crystal	functional	remark	result
bulk diffusion of Ge in fcc Cu	r²SCAN	this method missed its lab check	energy difference between substitutional Ge and the most stable state of Ge there 0.00 eV; energy of the Ge–vacancy complex on Cu sites above the most stable Ge configuration there 0.95 eV
grain boundary diffusion of Ge along the Σ5 (210)[001] symmetric tilt grain boundary in fcc Al	r²SCAN	this method missed its lab check	energy difference between substitutional Ge and the most stable state of Ge there 0.00 eV; energy of the Ge–vacancy complex on Al sites above the most stable Ge configuration there 0.42 eV; energy penalty for Ge as an interstitial or interstitialcy relative to its most stable state there 0.26 eV